Calculated properties

formula & system & theory & result & measured \\
\hline
hexagonal GaN & - & GGA-PBEsol & bulk modulus B 188 GPa & bulk modulus 210 GPa (hexagonal, Voigt average of measured single-crystal stiffnesses) \\
SnSSe & sheet & HSE & theoretical direct band gap 1.891 eV & - \\